Computed values

## Sn2AlNbO6 [Pmm2]
PBEsol results
remark: doubtful: it relaxed to a cell whose proportions differ from the given one's by over 8%
average volume per atom: 12.3 Å3/atom

## CsAgC2 [P4/mmm]
HSE06 results
m_e*: 0.49 m₀

## BaAl2S2Se2 [Cccm]
SCAN results
calculated band-gap energy: 3.75 eV

## Cd3GeN [Pm-3m]
r2SCAN results
density ρ: 7.450 g/cm³
nearest-neighbor distance averaged over all atoms: 2.466 Å
length of lattice vector a: 4.554 Å
average Cd-site bond length (2 nearest neighbors): 2.277 Å

## KNaH4N2 [Pm]
r2SCAN+D4 results
average volume per atom: 11.9 Å3/atom

## Pb4O2SBr2 [C2/m]
GW (G₀W₀@HSE06) results
calculated minimum vertical band gap: 2.930 eV

## ordered Cd0.5Hg0.5Se [R3m]
HISS results
calculated minimum vertical band gap: 0.820 eV

## Y2Ga2AlN5 [R-3m]
PET-OMat-S (machine-learned potential) results
bulk modulus B: 171 GPa